We ran r2SCAN+rVV10 on TlHCl4 (C2/c) and found that its average QTAIM charge of Tl is 1.40 e, its average QTAIM charge of H is 0.43 e and its average QTAIM charge of Cl is -0.46 e.
When Tm15S22 (C2/m, no. 12) is calculated with r2SCAN, the average QTAIM charge of Tm is 1.97 e and the average QTAIM charge of S is -1.34 e.